silver zinc aluminum telluride AgZn2AlTe4 (I-42m), neutral V_Al defect, Al-rich limit / r2SCAN+rVV10 / formation energy: 3.28 eV
zircon (ZrSiO4), (F_O + P_Si) complex / PBE0 / pairing energy for F_O (q = +1) + P_Si (q = +1) → (F_O-P_Si) (q = +2) (energy cost of separating the pair): -1.16 eV